Calculated properties

We ran r²SCAN + Landauer transport on the fcc Cu(111) / melt-quenched Ti2ON (≈ 10 Å) / fcc Cu(111) trilayer (the lowest in energy of 3 small samples, listed from the bottom up, close-packed rows parallel, the two leads aligned) (remark: this method missed its lab check on sharp joins of pure metals; a learned potential made the glass) and found that its resistance–area product (RA) is 4.04 fΩ m², its electron reflection coefficient R (mean) is 81.8 % and its Landauer conductance per unit area is 0.2025 ×10¹⁵ S/m².

When the Σ3 (441)/(225)[1-10] asymmetric tilt grain boundary in fcc Rh is calculated with r²SCAN + Landauer transport (remark: this method missed its lab check), the resistance–area product (RA) is 0.208 fΩ m², the average probability that an electron coming from the (441) grain is reflected is 31.9 %, the average probability that an electron coming from the (225) grain is reflected is 33.2 % and the Landauer conductance per unit area is 1.567 ×10¹⁵ S/m².

When the Rh2Si-terminated MnP-type RhSi(101) / 7.7 Cl atoms per nm² / Rh2Si-terminated MnP-type RhSi(101) junction (listed from the bottom up, close-packed rows parallel, the two leads twinned) is calculated with LAK + Landauer transport (remark: the same calculation in r2SCAN missed its lab check on sharp joins of pure metals; an idealized interface; sensitive to the cell, as the crystal has few channels), the resistance–area product (RA) is 14.8 fΩ m², the electron reflection coefficient R (mean) is 72.5 % and the Landauer conductance per unit area is 0.04914 ×10¹⁵ S/m².

When the (10-14)[1-210] symmetric tilt grain boundary in hcp Os is calculated with PBEsol + Landauer transport (remark: the same calculation in r2SCAN missed its lab check), the resistance–area product (RA) is 0.796 fΩ m², the electron reflection coefficient R (mean) is 54.3 % and the Landauer conductance per unit area is 0.6817 ×10¹⁵ S/m².

We ran PBEsol + SOC + Landauer transport on the Σ3 (110) twist grain boundary in rock-salt TaC (remark: the same calculation in r2SCAN missed its lab check on pure metals' clean boundaries) and found that its resistance–area product (RA) is 1.48 fΩ m², its electron reflection coefficient R (mean) is 61.4 % and its Landauer conductance per unit area is 0.4140 ×10¹⁵ S/m².

When the W-terminated WC-type WC(0001) / fcc Rh(111) junction (listed from the bottom up, matched at 13:16 surface cells, strained by up to 1.2%, each crystal's close-packed rows turned from the last one's by 14°) is calculated with r²SCAN + Landauer transport (remark: this method missed its lab check on sharp joins of pure metals; an idealized interface; it has moments that may be an artifact; a lower structure may exist), the resistance–area product (RA) is 5.42 fΩ m², the average interface reflection coefficient for electrons coming from the WC below is 40.5 %, the ⟨R⟩ for electrons impinging from the top Rh lead is 94.4 % and the Landauer conductance per unit area is 0.1244 ×10¹⁵ S/m².

When the asymmetric 48.9° grain boundary (1 -4 0)/(-10 -2 7) (Σ51) in fluorite CoSi2 is calculated with r²SCAN + Landauer transport (remark: this method missed its lab check on pure metals' clean boundaries; a form of nearly equal energy has another resistance), the resistance–area product (RA) is 2.94 fΩ m², the average probability that an electron coming from the (1 -4 0) grain is reflected is 69.9 %, the average probability that an electron coming from the (-10 -2 7) grain is reflected is 70.4 % and the Landauer conductance per unit area is 0.2385 ×10¹⁵ S/m².

We ran PBEsol + Landauer transport on the bcc Mo(110) / Al3-terminated C15 Al2La(111) junction (listed from the bottom up, matched at 12:3 surface cells, strained by up to 2.7%, close-packed rows parallel) (remark: the same calculation in r2SCAN missed its lab check on sharp joins of pure metals; an idealized interface) and found that its resistance–area product (RA) is 2.54 fΩ m², its electron reflection coefficient R (mean), bottom Mo side incidence is 78.8 %, its mean electron reflection probability for incidence from the upper Al2La is 48.2 % and its Landauer conductance per unit area is 0.2497 ×10¹⁵ S/m².